According to r²SCAN+rVV10, the reaction Hf(NMe2)4 → C8H23HfN4* + H* (by C-H scission; Hf(NMe2)4 = tetrakis(dimethylamido)hafnium) at a full inhibitor layer of hexafluoroacetylacetone (enol) (bound by Hhfac → C5HO2F6* + ½ H2; 2.7 per nm²), less one molecule per cell, on bare copper(111) (1.48 nm² surface unit cell) (remark: not checked against measurements; an unconfirmed saddle; the inhibitors move aside, over an unknown barrier) has a transition-state energy relative to the separated reactants of -0.65 eV and an activation barrier relative to the adsorbed state of 0.52 eV. At the r²SCAN+rVV10 level, the reaction [C6H4N3]* + Mo(CO)6 → [C6H4N3]Mo(CO)5* + CO at a full inhibitor layer of benzotriazole (bound by benzotriazole + NH2* → C6H4N3* + NH3; 3.4 per nm²) on amorphous Si₃N₄ film surface with NH₂ and NH site densities of 4.3 and 4.3 nm⁻², respectively (1.16 nm² surface unit cell) (remark: not checked against measurements; its edge-sharing tetrahedra may be unusually reactive; one patch of a glass that a learned potential made; other bonds change too; the slab has a lower form) shows a transition-state energy relative to the separated reactants of 1.08 eV, an activation barrier relative to the adsorbed state of 1.72 eV, a reaction energy to the adsorbed products, relative to the separated reactants of 0.64 eV and a ΔE, separated reactants → separated products of 0.65 eV. According to rev-vdW-DF2//r²SCAN+rVV10, the reaction Hf(OiPr)4 → Hf(OiPr)3* + OiPr* (Hf(OiPr)4 = tetraisopropoxohafnium) at a full inhibitor layer of bis(dimethylamino)dimethylsilane (bound by SiMe2(NMe2)2 → SiC4H12N* + C2H6N*; 1.3 per nm²) on bare tungsten(110) (1.48 nm² surface unit cell) (remark: not checked against measurements; from a constrained structure, not a true saddle; the inhibitors move aside, over an unknown barrier) has a transition-state energy relative to the separated reactants of 1.76 eV, an activation barrier relative to the adsorbed state of 2.57 eV and a shift of the transition-state energy by the inhibitor, inhibited less uninhibited surface, each at its best site of 4.66 eV. According to HSE06-D3(BJ)//r²SCAN+rVV10, the reaction [C6H5N]H* + Hf(NMe2)4 → [C6H5N]Hf(NMe2)3* + HNMe2 (Hf(NMe2)4 = tetrakis(dimethylamido)hafnium) at a full inhibitor layer of aniline (bound by aniline + OH* → C6H6N* + H2O; 4.5 per nm²) on amorphous Al2O3 with 7.2 OH per nm² (1.11 nm² cell) (remark: not checked against measurements; from a constrained structure, not a true saddle; one patch of a glass that a learned potential made; the slab has a lower form) has a transition-state energy relative to the separated reactants of 4.60 eV and an activation barrier relative to the adsorbed state of 5.35 eV. At the rev-vdW-DF2//r²SCAN+rVV10 level, the reaction Hf(MeCp)2Me(OMe) → Hf(MeCp)2(OMe)* + Me* (Hf(MeCp)2Me(OMe) = methoxo(methyl)bis(methylcyclopentadienyl)hafnium) at a full inhibitor layer of butylphosphonic acid (bound by BuPO3H2 → PC4H10O3* + ½ H2; 5.7 per nm²), less one molecule per cell, on bare ruthenium(0001) (1.57 nm² surface unit cell) (remark: not checked against measurements; a surface atom is drawn up, over an unknown barrier; from a constrained structure, not a true saddle; its electronic state is in doubt; the reference layer relaxed to a lower form) shows a transition-state energy relative to the separated reactants of 7.22 eV, an activation barrier relative to the adsorbed state of 7.95 eV and a shift of the transition-state energy by the inhibitor, inhibited less uninhibited surface, each at its best site of 8.43 eV. At the rev-vdW-DF2//r²SCAN+rVV10 level, the reaction [C4H9S]* + Ru(EtCp)2 → EtCp* + [C4H9S]Ru(EtCp) (Ru(EtCp)2 = bis(ethylcyclopentadienyl)ruthenium) at a full inhibitor layer of butanethiol (bound by BuSH → C4H9S* + ½ H2; 6.1 per nm²), less one molecule per cell, on bare cobalt(0001) (1.47 nm² surface unit cell) (remark: not checked against measurements; a structure isn't fully relaxed; an inhibitor lifts off the surface, over an unknown barrier; from a constrained structure, not a true saddle) shows a transition-state energy relative to the separated reactants of 3.44 eV and an activation barrier relative to the adsorbed state of 3.94 eV. At the optB88-vdW//r²SCAN+rVV10 level, the reaction O-H* + HfI4 → O-HfI3* + HI at a full inhibitor layer of butylphosphonic acid (bound by BuPO3H2 + OH* → PC4H10O3* + H2O; 3.4 per nm²), less one molecule per cell, on amorphous SiO₂ with 4.1 OH/nm² (1.45 nm² surface unit cell) (remark: not checked against measurements; an unconfirmed saddle; one patch of a glass that a learned potential made; the slab has a lower form) shows a transition-state energy relative to the separated reactants of -0.83 eV, an activation barrier relative to the adsorbed state of 1.48 eV and a shift of the transition-state energy by the inhibitor, inhibited less uninhibited surface, each at its best site of 0.04 eV. According to optB88-vdW//r²SCAN+rVV10, the reaction O-H* + Hf(MeCp)2Me2 → O-Hf(MeCp)2Me* + CH4 (Hf(MeCp)2Me2 = dimethylbis(methylcyclopentadienyl)hafnium) at a full inhibitor layer of butanethiol (bound by BuSH + OH* → C4H9S* + H2O; 3.3 per nm²), less one molecule per cell, on amorphous HfO₂ with 6.7 OH/nm² (1.19 nm² surface unit cell) (remark: not checked against measurements; one patch of a glass that a learned potential made) has a transition-state energy relative to the separated reactants of -0.69 eV, an activation barrier relative to the adsorbed state of 0.48 eV, a shift of the transition-state energy by the inhibitor, inhibited less uninhibited surface, each at its best site of -0.10 eV, a reaction energy to the adsorbed products, relative to the separated reactants of -2.92 eV and a ΔE, separated reactants → separated products of -2.83 eV. At the r²SCAN+rVV10 level, the reaction [C4H9O3P]H* + Mo(NtBu)2(NMe2)2 → [C4H9O3P]Mo(NtBu)2(NMe2)* + HNMe2 (Mo(NtBu)2(NMe2)2 = bis(tert-butylimido)bis(dimethylamido)molybdenum) at a full inhibitor layer of butylphosphonic acid (bound by BuPO3H2 → PC4H10O3* + ½ H2; 5.9 per nm²), less one molecule per cell, on bare molybdenum(110) (1.54 nm² surface unit cell) (remark: not checked against measurements; from a constrained structure, not a true saddle; the reference layer relaxed to a lower form) shows a transition-state energy relative to the separated reactants of 4.06 eV and an activation barrier relative to the adsorbed state of 4.73 eV. According to r²SCAN on r²SCAN+rVV10 geometries, the reaction Si-H + HF → Si-F + H2 of one molecule with one Si-H bond in silicon-rich hydrogenated amorphous silicon nitride (SiN:H) with 13% H (modelled as Si52N56H16) (lowest found in a search over such bonds) (remark: barely checked against measurements; the glass is a bond-switching model; probably about 0.2 eV too low, to judge by coupled cluster on molecules) has a reaction barrier measured from the free molecule and the empty glass of 0.64 eV. According to optB88-vdW//r²SCAN+rVV10, the reaction MoO2Cl2 → MoO2Cl* + Cl* at a full inhibitor layer of thiophene (bound by thiophene → C4H3S* + ½ H2; 3.9 per nm²), less one molecule per cell, on bare TiN(100) slab (1.78 nm² surface unit cell) (remark: not checked against measurements; its electronic state is in doubt; the inhibitors move aside, over an unknown barrier) has a transition-state energy relative to the separated reactants of -3.18 eV, an activation barrier relative to the adsorbed state of 0.76 eV, a shift of the transition-state energy by the inhibitor, inhibited less uninhibited surface, each at its best site of 0.30 eV and a reaction energy to the adsorbed products, relative to the separated reactants of -3.54 eV. At the rev-vdW-DF2 on r²SCAN+rVV10 geometries level, the reaction Si-O + HF → Si-F + H-O of one molecule with one Si-O bond in organosilicate glass (SiCOH) with one methyl group to each Si (modelled as Si22C22O33H66) (at one 1.64 Å bond picked for a low transition state, with the attacked Si bonded to 2 O and 2 C, and the leaving O to 2 Si at an angle of 137° to the bond) (remark: barely checked against measurements; the glass is a bond-switching model; probably about 0.2 eV too low, to judge by coupled cluster on molecules; the highest of 2 saddles) shows a reaction barrier measured from the free molecule and the empty glass of 0.56 eV and a ΔE‡ relative to the molecule's lowest minimum beside the bond of 1.02 eV. At the rev-vdW-DF2//r²SCAN+rVV10 level, the reaction [C6H6N]* + Ru(tmm)(CO)3 → [C6H6N]Ru(tmm)(CO)2* + CO (Ru(tmm)(CO)3 = tricarbonyl(trimethylenemethane)ruthenium) at a full inhibitor layer of aniline (bound by aniline + OH* → C6H6N* + H2O; 3.8 per nm²), less one molecule per cell, on disordered RuO₂/Ru(0001) with 3.8 OH nm⁻², a stand-in for ruthenium's native oxide (1.57 nm² surface unit cell) (remark: not checked against measurements; a spectator ligand has slipped on or left its metal; from a constrained structure, not a true saddle; its electronic state is in doubt; one patch of a glass that a learned potential made; the true top may be higher) shows a transition-state energy relative to the separated reactants of 2.07 eV and an activation barrier relative to the adsorbed state of 2.85 eV. At the r²SCAN on r²SCAN+rVV10 geometries level, the reaction Si-O + NH3 → Si-NH2 + H-O of one molecule with one Si-O bond in Si₃₂P₄O₇₄ model of phosphosilicate glass with one phosphorus atom per eight silicon atoms (one site selected for low TS energy, d(Si–O) = 1.65 Å, ∠Si–O–P = 153°, attacked Si with 4 O neighbors, leaving O with 1 P and 1 Si) (remark: barely checked against measurements; the glass is a bond-switching model; probably about 0.2 eV too low, to judge by coupled cluster on molecules; the highest of 2 saddles) shows a reaction barrier measured from the free molecule and the empty glass of 0.67 eV and a ΔE‡ relative to the molecule's lowest minimum beside the bond of 1.02 eV. According to RPBE//r²SCAN+rVV10, the reaction Ru(EtCp)2 → C14H17Ru* + H* (by C-H scission; Ru(EtCp)2 = bis(ethylcyclopentadienyl)ruthenium) on bare WC(0001), ending in W (0.88 nm² surface unit cell) (remark: r2SCAN+rVV10 missed its lab check on barriers; crowded by its periodic images) has a transition-state energy relative to the separated reactants of 0.78 eV. At the rev-vdW-DF2//r²SCAN+rVV10 level, the reaction Ru(tmm)(CO)3 → Ru(tmm)(CO)2* + CO* (Ru(tmm)(CO)3 = tricarbonyl(trimethylenemethane)ruthenium) at a full inhibitor layer of ethanol (bound by EtOH → C2H5O* + ½ H2; 4.2 per nm²) on bare platinum(111) (1.67 nm² surface unit cell) (remark: not checked against measurements; the reference layer relaxed to a lower form; the top may be a constrained point on the way into the layer) shows a transition-state energy relative to the separated reactants of 1.94 eV and a shift of the transition-state energy by the inhibitor, inhibited less uninhibited surface, each at its best site of 4.93 eV.